| Compound | Symmetry | System | Theory | Result |
|---|---|---|---|---|
| KCdSbCl6 | P312 | (11-20) surface, 6.8 Å film | r2SCAN | VBM depth below vacuum 7.54 eV |
| tetragonal PtPdAgGa | P4mm, tetragonal | Al_{Ga} center, 1 in 8 | r2SCAN | substitution energy -0.87 eV |